Simulation summary

When Fe2Pd3Ni3 (Pmmm, No. 47) (-3% biaxial strain in the (001) plane, other dimensions held) is calculated with HSE06, the computed band gap is 0.00 eV.

When C3H3BrN2O3 (P2_1/m, No. 11) (+0.5% biaxial strain in the (001) plane) is calculated with HISS, the computed band gap is 4.71 eV.

When Zr2TiCN2 (P3m1, No. 156) (+2.4% shear strain between [0001] and [1-100]) is calculated with BLYP, the computed band gap is 0.00 eV.

When CoIn6 (P4/mmm, No. 123) is calculated with HSE06, the computed band gap is 0.00 eV.

When ordered Sn0.75Ge0.25O2 (C222, No. 21) is calculated with DD-RSH-CAM, the computed band gap is 4.99 eV.

When PbZrO3 (Amm2) (+3% shear strain between [100] and [010]) is calculated with QSGW, the computed band gap is 4.35 eV.

When ordered Ba0.5Sr0.5AgAuSnSe4 (P2, No. 3) (+1% biaxial strain in the (001) plane) is calculated with r2SCAN, the computed band gap is 0.52 eV.

We ran mBJ on Al2PbZrO6 (R3) and found that its computed band gap is 3.76 eV.